Simulation summary

Within r2SCAN+U, Na2CePuBr8 (P2/m) is found to have a magnetic moment per atom of 0.5 μ_B/atom.
F3 Mo5 O12 (#1) was studied in r2SCAN+U, where its magnetic moment per atom equals 0.0 μ_B/atom.
Rb3MnNp2Te6 (C2/m) was studied in r2SCAN+rVV10, where its magnetic moment per atom equals 1.0 μ_B/atom.
Within r²SCAN, Pd5 Pt2 (#12) is found to have a magnetic moment per atom of 0.4 μ_B/atom.
C5H11CoNO7S (#4) was studied in r2SCAN+rVV10, where its magnetic moment per atom equals 0.1 μ_B/atom.
B6 Co21 Ge2 (#225) was studied in r²SCAN, where its magnetic moment per atom equals 0.9 μ_B/atom. In experiments on B6 Co21 Ge2 (Fm-3m), the saturation moment per atom is 0.406 μB (Cr23C6 type).
Within r²SCAN, Eu2 O6 Sb1 Yb1 (#14) is found to have a magnetic moment per atom of 1.3 μ_B/atom.
Within r²SCAN, Fe1 Hf3 Pt12 (#123) is found to have a magnetic moment per atom of 0.0 μ_B/atom.
Within r²SCAN, Ce3ScHf2P6 (C2/m) is found to have a magnetic moment per atom of 0.0 μ_B/atom.
Within r²SCAN, Al1 Co2 Ge1 (#225) is found to have a magnetic moment per atom of 0.3 μ_B/atom.
Within r2SCAN+rVV10, C14H16MnN2O6 (#14) is found to have a magnetic moment per atom of 0.1 μ_B/atom.
Within r2SCAN+rVV10, Mn1 Pa1 Ra3 S6 (#167) is found to have a magnetic moment per atom of 0.0 μ_B/atom.